Computed values

ωB97M(2)//PBE0-D3(BJ) predicts that the gas-phase reaction Se(NHtBu)2 → Se(NH2)(NHtBu) + Me2C=CH2 (remark: not checked against measurements) has a ΔH‡ (298 K), one step of 285.1 kJ mol⁻¹.
PBE0-D3(BJ)//ωB97X-D3(BJ) gives the gas-phase reaction Ru(EtCp)(dmpd) + C6H5OH → Ru(OC6H5)(EtCp) + Hdmpd (second reactant: a molecular model of a phenolic hydroxyl; surface modeled: an oxidised carbon mask, or a resist; Hdmpd: 2,4-dimethyl-1,3-pentadiene, dmpd: 2,4-dimethylpentadienyl) (remark: not checked against measurements; the saddle lies below the separated products; part of the path wasn't followed, so the barrier may be higher) a 298 K activation enthalpy for the singlet channel measured from the separated-reactant asymptote of 59.9 kJ mol⁻¹.
r2SCAN-D4//PBE0-D3(BJ) predicts that the gas-phase reaction SbH2(NEtMe) → SbH3 + MeN=CHMe (remark: not checked against measurements) has a ΔH‡ (298 K), one step of 238.8 kJ mol⁻¹.
ωB97M-V//ωB97X-D3(BJ) gives the metathesis reaction WOCl4 + SiH2I2 → WOCl3I + SiH2ClI in the gas phase (remark: not checked against measurements) a 298 K activation enthalpy for the singlet channel measured from the separated-reactant asymptote of 75.8 kJ mol⁻¹.